When the gas-phase dissociation SnMe3(OCH2CF3)⁺ → SnMe3⁺ + OCH2CF3 is calculated with ωB97M-V//ωB97X-D3(BJ) (remark: not checked against measurements), the dissociation energy D_0 is 1.19 eV.
When H⁺ loss from the rearranged gas-phase CoHCl⁺ ion to give CoCl is calculated with ωB97M-V//ωB97X-D3(BJ) (remark: not checked against measurements; unsure, as CCSD(T) disagrees), the dissociation energy D_0 is 7.58 eV.
When the gas-phase dissociation AlMe2(OSiMe3)⁺ → AlMe2 + OSiMe3⁺ (rearranged) is calculated with ωB97M-V//ωB97X-D3(BJ) (remark: not checked against measurements), the dissociation energy D_0 is 2.93 eV.
When the gas-phase dissociation AlEtCl⁻ → AlEt + Cl⁻ is calculated with ωB97M-V//ωB97X-D3(BJ) (remark: not checked against measurements), the dissociation energy D_0 is 1.60 eV.
We ran ωB97M-V//ωB97X-D3(BJ) on the gas-phase dissociation Si(SiH3)Cl⁺ → SiCl⁺ + SiH3 (remark: not checked against measurements) and found that its dissociation energy D_0 is 1.46 eV.
When the gas-phase dissociation GaH3(thf)⁺ → GaH2(thf) + H⁺ (thf: tetrahydrofuran) is calculated with ωB97M-V//ωB97X-D3(BJ) (remark: not checked against measurements), the dissociation energy D_0 is 8.30 eV.
We ran ωB97M-V//ωB97X-D3(BJ) on formation of the SnCl2⁻ product ion from gas-phase SnCl2(OH)⁻ by OH loss (remark: not checked against measurements) and found that its dissociation energy D_0 is 4.06 eV.
When the gas-phase dissociation BH3(NMe3)⁺ → BH2(NMe3) + H⁺ is calculated with ωB97M-V//ωB97X-D3(BJ) (remark: not checked against measurements), the dissociation energy D_0 is 9.09 eV.
We ran ωB97M-V//ωB97X-D3(BJ) on the gas-phase unimolecular decomposition of the MoCl(CO) cation to the MoCl cation and neutral CO (remark: not checked against measurements) and found that its dissociation energy D_0 is 1.39 eV.
We ran ωB97M-V//ωB97X-D3(BJ) on anion dissociation (BCl2(PH3)⁻ → BCl(PH3) + Cl⁻, gas phase) (remark: not checked against measurements; a ground state's spin is unsure; a ligand is only loosely held, with no true bond) and found that its dissociation energy D_0 is 1.59 eV.
When the gas-phase dissociation of the weakly bound complex SiH2(OH2)⁻ into SiH(OH2) and H⁻ is calculated with ωB97M-V//ωB97X-D3(BJ) (remark: not checked against measurements), the dissociation energy D_0 is 3.39 eV.
When the gas-phase dissociation MoCp2(OMe)⁺ → MoCp2⁺ + OCH3 is calculated with ωB97M-V//ωB97X-D3(BJ) (remark: not checked against measurements), the dissociation energy D_0 is 2.99 eV.
When the gas-phase dissociation GaMe2(OSiMe3)⁺ → GaMe(OSiMe3) + CH3⁺ is calculated with ωB97M-V//ωB97X-D3(BJ) (remark: not checked against measurements), the dissociation energy D_0 is 4.23 eV.
We ran ωB97M-V//ωB97X-D3(BJ) on the gas-phase dissociation ZrCl3(NHMe)⁻ → ZrCl3 + NHMe⁻ (remark: not checked against measurements) and found that its dissociation energy D_0 is 4.68 eV.
We ran ωB97M-V//ωB97X-D3(BJ) on the gas-phase dissociation Si(allyl)H3⁺ → SiH3⁺ + allyl (remark: not checked against measurements) and found that its dissociation energy D_0 is 2.29 eV.
When the gas-phase dissociation SnMe3(NCO)⁻ → SnMe2(NCO) + CH3⁻ is calculated with ωB97M-V//ωB97X-D3(BJ) (remark: not checked against measurements), the dissociation energy D_0 is 3.06 eV.
When cleavage of free AlHI2⁺ into AlI2 and H with the charge retained on the H fragment is calculated with ωB97M-V//ωB97X-D3(BJ) (remark: not checked against measurements), the dissociation energy D_0 is 7.51 eV.
We ran ωB97M-V//ωB97X-D3(BJ) on the gas-phase dissociation Co(allyl)(CO)⁺ → Co(allyl)⁺ + CO (remark: not checked against measurements; spin-contaminated) and found that its dissociation energy D_0 is 1.51 eV.
We ran ωB97M-V//ωB97X-D3(BJ) on the gas-phase dissociation CuCl(PMe3)⁺ → Cu(PMe3) + Cl⁺ (remark: not checked against measurements; the double hybrid and the other functionals disagree) and found that its dissociation energy D_0 is 9.67 eV.
When the gas-phase dissociation NbO(OMe)3⁻ → NbO(OMe)2 + OCH3⁻ is calculated with ωB97M-V//ωB97X-D3(BJ) (remark: not checked against measurements), the dissociation energy D_0 is 3.14 eV.
When the Re⁺ + S dissociation channel of isolated ReS⁺ is calculated with ωB97M-V//ωB97X-D3(BJ) (remark: not checked against measurements), the dissociation energy D_0 is 3.45 eV.
We ran ωB97M-V//ωB97X-D3(BJ) on the gas-phase dissociation AlMe2(NEtMe)⁻ → AlMe(NEtMe) + CH3⁻ (remark: not checked against measurements; the ion is at best metastable) and found that its dissociation energy D_0 is 3.34 eV.
When the gas-phase dissociation GaH(OtBu)⁻ → GaH⁻ + OtBu is calculated with ωB97M-V//ωB97X-D3(BJ) (remark: not checked against measurements), the dissociation energy D_0 is 3.83 eV.
We ran ωB97M-V//ωB97X-D3(BJ) on the gas-phase dissociation GeH2Ph⁺ → GeHPh⁺ + H (remark: not checked against measurements) and found that its dissociation energy D_0 is 3.48 eV.